DFT results

B27-TiB, structure optimized with r2SCAN, axes chosen so that a > c > b by LAK → average Fermi velocity 4.49 ×10⁵ m/s
tetragonal TlTe [I4/mcm, No. 140], DFT-r2SCAN optimised crystal structure by r²SCAN + spin-orbit coupling (remark: without dispersion, so weakly bound layers or chains may lie too far apart) → average Fermi velocity 4.88 ×10⁵ m/s
La7Pd3 [P63mc], r2SCAN structure by LAK → average Fermi velocity 2.12 ×10⁵ m/s
BaNiO3-type TiBaS3, DFT-r2SCAN optimised crystal structure by r²SCAN (remark: its Fermi surface is small, so slight doping could change this greatly; it has a gap, or nearly one, in some functional, so may be no metal) → average Fermi velocity 2.47 ×10⁵ m/s
β-Mn-type Al2Mo3C, DFT-r2SCAN optimised crystal structure by HSE → average Fermi velocity 2.66 ×10⁵ m/s
NaCl-type InTe, DFT-r2SCAN optimised crystal structure by HSE (remark: without dispersion, so weakly bound layers or chains may lie too far apart) → average Fermi velocity 11.6 ×10⁵ m/s
Heusler AlHfNi2, DFT-r2SCAN optimised crystal structure by LAK → average Fermi velocity 4.20 ×10⁵ m/s
1T-TiSe2 [P-3m1, No. 164], DFT-r2SCAN optimised crystal structure by LAK (remark: without dispersion, so weakly bound layers or chains may lie too far apart; it has a gap, or nearly one, in some functional, so may be no metal; the lattice has imaginary phonons at 295 K in one or more functionals) → average Fermi velocity 3.62 ×10⁵ m/s